Computed values

tetragonal Hf₂SiN₄ [I4̄2d] / GGA-PBE / theoretical density: 8.336 g/cc / mean nearest-neighbor separation: 1.849 Å / unit-cell edge length a: 7.281 Å / cell length c: 6.630 Å / average of the 4 shortest interatomic distances from the Hf site: 2.129 Å